DFT results

r2SCAN+rVV10 predicts that Sb2SiS6 [P-4] has a theoretical monolayer Eg,dir − Eg of 0.05 eV, a depth of the highest occupied state below the vacuum level in an isolated layer of 6.36 eV, a vacuum potential step across an isolated monolayer of 0.00 eV, a theoretical Eg(monolayer) − Eg(bulk) of 0.54 eV and a 2D magnetization M2D of a freestanding layer of 0 μB per nm².
r2SCAN+rVV10 gives orthorhombic InAsSe3 [Pmn21, orthorhombic] (orbitals: As In Se) a theoretical monolayer Eg,dir − Eg of 0.00 eV, a depth of the highest occupied state below the vacuum level in an isolated layer of 5.06 eV, a vacuum potential step across an isolated monolayer of 0.00 eV, a theoretical Eg(monolayer) − Eg(bulk) of 0.24 eV and a 2D magnetization M2D of a freestanding layer of 0 μB per nm².